Computed values

In4NAs3 (space group P21, No. 4), Pb incorporated on the In sublattice (site 2 of 4), 1 in 16 by PBEsol → calculated E_gap (HOMO-LUMO) 0.000 eV
Y3Ag2Al (space group P4/mmm), (110) surface, 10.1 Å film by SOGGA → density of states within about 0.2 eV of the Fermi energy 0.945 states/eV per atom
In4AsPSb2 (space group I-4, No. 82) by HSE06 → ΔE_f -0.27 eV per atom
Ti2Al2Hf2C5 (titanium aluminum hafnium carbide) (space group R-3m, No. 166), neutral vacant Hf site, 33-atom cell by r2SCAN (remark: doubtful: the average over energy may be far from the value at the Fermi level itself, and can even change the other way) → density of states within about 0.4 eV of the Fermi energy 0.198 states/eV per atom
HgZn2S2Te (space group P3m1, No. 156), neutral S-on-Te antisite defect, 24-atom cell by r2SCAN → avg. 1NN radial relaxation around the defect (+ outward, − inward) -0.203 Å, maximum displacement of a host atom from its unrelaxed position 0.210 Å
Ag-Cu-Al compound Ag3Cu2Al3 (space group P3m1, No. 156), (11-20) slab, 5.7 Å film by HSE06 → E_vac − E_F 4.11 eV
YNi3Al2 (space group Cmmm) by LDA → density of states within about 0.4 eV of the Fermi energy 0.723 states/eV per atom
BaAgZn2 (space group R-3m), (11-20) surface, 6.7 Å film by HISS+SOC → calculated electronic band gap 0.00 eV
InGa4P5 (indium gallium phosphide) (space group R3m, No. 160) by LDA → calculated electronic band gap 0.85 eV
PtAgO2 (space group P2/m), (001) surface, 8.4 Å film by r2SCAN → ⟨d_NN⟩ 2.031 Å, vertical distance between the film's topmost and bottommost nuclei 6.709 Å, shortest interatomic contact 1.988 Å
Sc-Co compound Sc5Co2 (space group C2/c, No. 15), (001) slab, 12.6 Å film by r2SCAN → density of states within about 0.2 eV of the Fermi energy 1.004 states/eV per atom
W2Se3Te (space group P2/m), sheet, 2 layers by r2SCAN+D3(BJ)-ATM → electron affinity 3.44 eV
Ag3AuSn4Sb4 (silver gold tin antimonide) (space group P-43m, No. 215) by r2SCAN → ΔE_f 0.12 eV per atom
Ti4C2O (space group C2/m) by r2SCAN → shortest interatomic contact 2.072 Å
W4C3 (tungsten carbide) (space group R-3m, No. 166), (11-20) slab, 6.0 Å film by r2SCAN → E_vac − E_F 4.52 eV
Pd-Cu-Al compound PdCuAl2 (space group P4/mmm, No. 123), Pt incorporated on the Cu sublattice, 1 in 8 by PBEsol → density of states within about 0.4 eV of the Fermi energy 0.220 states/eV per atom